Calculated properties

formula	space group	system	method	result
ordered AlSb0.125As0.875	F-43m	Li substituting for Al, ordered alloy, 16e site, CN = 4 (As), mean bond 2.48 Å	r2SCAN meta-GGA	Bader charge of the Li atom in charge state -2 0.86 e
CdTe	-	interstitial Li	r²SCAN+rVV10	Bader charge of the Li atom in charge state +1 0.89 e
GaSb	-	Li substituting for Ga	r²SCAN+rVV10	Bader charge of the Li atom in charge state -2 0.83 e
ordered GeSe0.75S0.25	P-1	Li substituting for Ge, chemically ordered alloy, 2i lattice site, coordination shell of 1 S and 2 Se with mean radius 2.53 Å	r²SCAN+rVV10	Bader charge of the Li atom in charge state -1 0.89 e